{"formula": "rhombohedral Al6GaSb7", "sg": "R3m", "xc": "r2SCAN", "mean atomic volume [A^3/atom]": 29.4}
{"formula": "(BF3)(PF3)", "sg": "P213", "xc": "r2SCAN+rVV10", "mean atomic volume [A^3/atom]": 15.5}